Simulation summary

According to GGA-PBEsol, FeSi [Pm-3m, no. 221] has a N(E) within ~0.4 eV of E<sub>F</sub> of 0.498 states/eV per atom.
According to HSE, a slab model of the (010) surface of ordered Mg<sub>0.5</sub>Cd<sub>0.5</sub>S (approximately 13 Å thick, with Zn on the outermost Mg sites) has a valence band maximum below the vacuum level of 5.8 eV.
According to rVV10, Sn<sub>4</sub>GeS<sub>4</sub>Se<sub>6</sub> [Cm, no. 8] has an atomic volume of 25 A^3/atom.
According to GGA-PBEsol, Zn substituting for As in ThCr2Si2-type BaRu2As2 [I4/mmm] (25% Zn) has a N(E) within ~0.4 eV of E<sub>F</sub> of 0.540 states/eV per atom.
According to r2SCAN+D3(BJ)+SOC, the (110) NbRu<sub>3</sub>Ge<sub>2</sub> surface [P4/mmm, no. 123] (8.5-Å-thick slab) has a N(E) within ~0.2 eV of E<sub>F</sub> of 0.412 states/eV per atom.
At the GGA-PBEsol level, Zn at the Cu position (Zn<sub>Cu</sub>) (site 1 of 2) in enargite-type Cu<sub>3</sub>SbS<sub>4</sub> (site fraction 1/12) shows a N(E) within ~0.4 eV of E<sub>F</sub> of 0.380 states/eV per atom.
At the DD-PBE0 level, Ga<sub>2</sub>Se<sub>2</sub>Te [I4<sub>1</sub>md, no. 109] shows a calculated VBM–CBM gap of 2.6 eV.
According to HSE06@PBE, the (001) In<sub>2</sub>O<sub>3</sub> surface [C2/m, no. 12] (19.8-Å-thick slab) has a valence band maximum below the vacuum level of 7.8 eV. In the lab, In2O3 (Ia-3) shows an ionisation energy of 8.15 eV.
According to PET-OMAD-S (machine-learned potential), Ba<sub>12</sub>AlZn<sub>2</sub> [I4/m, no. 87] has an elastic constant C<sub>44</sub> of 9.46 GPa, a highest zone-center phonon frequency of the computed cell of 173.5 1/cm, an energy relative to the composition-weighted average of Ba<sub>4</sub>Al and Ba<sub>4</sub>Zn in their I4/m forms of 0.207 meV per atom, a Poisson's ratio (Voigt–Reuss–Hill average) of 0.216, a polycrystalline P-wave velocity of 2.099 km/s and a shear sound speed (polycrystalline) of 1.264 km/s.
According to MACE-MPA-0 (machine-learned potential), La3Au2As4 [C2/m] has a lowest optical phonon frequency at Γ (imaginary shown as negative) of 27.89 1/cm.
According to r²SCAN, Cs<sub>5</sub>AgO<sub>2</sub>Te [P4/mmm, no. 123] has a CBM effective mass of 0.58 m_e.
At the r2SCAN+D4 level, a neutral Cu interstitial in Na5CuO2Te [P4/mmm] (36-atom cell, from the pure elements) shows an E<sub>f</sub> of 2.5 eV.